Computed values

compound  symmetry  case  functional  lowest zone-centre optic mode frequency (negative when imaginary) [1/cm]
hcp Pd  -  +2% biaxial strain in the (10-10) plane  EAM (force field)  68.76
Co3Pt3Cu2  No. 160  -  MACE-MPA-0 (machine-learned potential)  34.63